Simulation summary

monoclinic MgP₄O₁₁ (magnesium ultraphosphate) (space group P2₁/c, #14), electron carriers by r²SCAN + SOC => S at carrier concentration 1e+18 cm⁻³ and T = 600 K -510 uV/K, S at carrier concentration 1e+19 cm⁻³ and T = 600 K -314 uV/K, S at carrier concentration 1e+20 cm⁻³ and T = 600 K -135 uV/K